Calculations on the neutral $\mathrm{Mn_{Yb}}$ defect in MnYb$_{2}$Se$_{4}$ in Fd$\bar{3}$m (28-atom cell) with EV93 (remark: 4f moments left out) yield a density of states within about 0.4 eV of the Fermi level of 0.100 states/eV per atom, a spin polarisation near the Fermi level of 97.47 %, a net spin moment of the cell of 24 μB and a largest spin moment on one atom of 4.251 μB.
With HSE06, we obtain for the neutral $\mathrm{V_{Zr}}$ defect (next to 1 N) in Nb$_{2}$Zr$_{2}$CN in P4mm (24-atom cell) a density of states within about 0.4 eV of the Fermi level of 0.563 states/eV per atom.
Calculations on the neutral $\mathrm{V_{Ga}}$ defect (5-fold site) in Ga$_{3}$Ni$_{4}$Y$_{2}$Si in P$\bar{4}$m2 (30-atom cell) with PBEsol yield a density of states within about 0.4 eV of the Fermi level of 0.655 states/eV per atom.
With LDA, we obtain for P substituting for N (site 4 of 4) in Hf2Ti5N7 in R-3m (14.3% P) a density of states within about 0.4 eV of the Fermi level of 0.431 states/eV per atom.
Calculations on the $\mathrm{Sn_{In}}$ defect in InAu$_{2}$Mg$_{3}$ in Pmc2$_{1}$ (1 in 4) with HSE06 yield a density of states within about 0.4 eV of the Fermi level of 0.242 states/eV per atom.
With PBEsol, we obtain for Zn substituting for Ni in Zr4NiGa in I422 (1 in 4) a density of states within about 0.4 eV of the Fermi level of 1.124 states/eV per atom.
Calculations on the $\mathrm{Sn_{Pb}}$ defect in NbTiPb$_{2}$O$_{6}$ in P4/mmm (1 in 8) with PBEsol yield a density of states within about 0.4 eV of the Fermi level of 0.267 states/eV per atom.
Calculations on the neutral $\mathrm{H_{i}}$ defect in Ir$_{2}$WV in P4/mmm (32-atom cell) with r²SCAN yield a density of states within about 0.4 eV of the Fermi level of 0.688 states/eV per atom.